Calculated properties

Calculations on cubic GaPtRhMn (F-43m, no. 216) with rSCAN (remark: doubtful: it includes the strain energy of another functional's geometry) yield a formation energy of -0.71 eV per atom. Calculations on Cd3ZnO4 (Cmmm) with GGA-PBEsol yield a formation energy of -1.10 eV per atom. With HSE06+D3(BJ), we obtain for trigonal V2TaS5Se (P3m1, no. 156) (remark: doubtful) a formation energy of -1.13 eV per atom. With r²SCAN, we obtain for Cs2Li4AsSb (Pmm2) a formation energy of -0.71 eV per atom. Calculations on orthorhombic Ga4PAs2N (Amm2, no. 38) with r²SCAN yield a formation energy of -0.29 eV per atom. With BEEF-vdW, we obtain for cubic TiRu2Ta (Fm-3m, no. 225) a formation energy of -0.54 eV per atom. With HSE, we obtain for hexagonal Ga2Ag3Sr (P6/mmm, no. 191) a formation energy of -0.24 eV per atom. Calculations on Ta2WMo (Fm-3m) with SevenNet-l3i5 (machine-learned potential) yield a formation energy of -0.18 eV per atom. With AM05, we obtain for LaAgPt2Al2 (Cccm) a formation energy of -0.79 eV per atom. With GGA-PBEsol, we obtain for CuAg (P4/nmm) a formation energy of 0.06 eV per atom. Calculations on CrMoSi4C6 (P3m1) with OFR2 yield a formation energy of 0.04 eV per atom. Calculations on tetragonal In2CuNb (P4/mmm, no. 123) with r²SCAN+SOC yield a formation energy of -0.03 eV per atom. Calculations on orthorhombic Sn2Ge3C (Imm2, no. 44) with r²SCAN yield a formation energy of 0.43 eV per atom. Calculations on monoclinic TiTe3 (P2_1/m, no. 11) with BEEF-vdW yield a formation energy of -0.46 eV per atom. Calculations on orthorhombic MgAg2GeS2Te2 (Fmm2, no. 42) with MS0 (remark: doubtful: it includes the strain energy of another functional's geometry) yield a formation energy of -0.39 eV per atom. Calculations on tetragonal SnHgNa2Se4 (I-4, no. 82) with rev-vdW-DF2 yield a formation energy of -0.58 eV per atom. With DFT-LDA, we obtain for CuAlSeS (Cm) a formation energy of -0.65 eV per atom. Calculations on monoclinic ordered SnS0.5Te0.5Se (Cm, no. 8) with r²SCAN+D3(BJ) yield a formation energy of -0.29 eV per atom. Calculations on tetragonal CuAg2W (P4/mmm, no. 123) with HSE (remark: doubtful: it includes the strain energy of another functional's geometry) yield a formation energy of 0.51 eV per atom. With r²SCAN, we obtain for Y2InP (R-3m) a formation energy of -1.19 eV per atom. With PET-MAD-S 1.6 (machine-learned potential), we obtain for orthorhombic CdCu2GeS2Se2 (Fmm2, no. 42) a formation energy of -0.48 eV per atom. Calculations on ScHfZnCd (P4mm) with DFT-LDA (remark: doubtful: it includes the strain energy of another functional's geometry) yield a formation energy of -0.20 eV per atom. Calculations on HgZnSe2 (Pmc21) with DFT-LDA (remark: doubtful: it includes the strain energy of another functional's geometry) yield a formation energy of -0.39 eV per atom. With SCAN+rVV10, we obtain for orthorhombic PdSr2Ge (Amm2, no. 38) (remark: doubtful: it includes the strain energy of another functional's geometry) a formation energy of -0.69 eV per atom. With GGA-PBEsol, we obtain for cubic SnTiBa2O6 (Fm-3m, no. 225) a formation energy of -2.77 eV per atom. With BEEF-vdW, we obtain for tetragonal AlPdMg4 (I422, no. 97) a formation energy of -0.29 eV per atom. With r²SCAN+D4+SOC, we obtain for tetragonal Ga3ZnBa (I-4m2, no. 119) a formation energy of -0.45 eV per atom. With rev-vdW-DF2, we obtain for monoclinic ordered Cd0.25Hg0.75Se0.5S0.25Te0.25 (Cm, no. 8) a formation energy of -0.24 eV per atom. With GGA-PBEsol, we obtain for monoclinic RaBa5As3I3 (Cm, no. 8) a formation energy of -1.54 eV per atom. With GGA-PBEsol, we obtain for monoclinic Ga2S3 a formation energy of -0.69 eV per atom. As measured, it has a formation enthalpy of -122.8 kcal/mol (298 K). With DFT-LDA, we obtain for orthorhombic V2ZnO6 (Amm2, no. 38) (remark: doubtful: it includes the strain energy of another functional's geometry) a formation energy of -2.33 eV per atom. With HSE, we obtain for trigonal ordered Ta0.5Nb0.5VC (P3m1, no. 156) (remark: doubtful: it includes the strain energy of another functional's geometry) a formation energy of -0.62 eV per atom.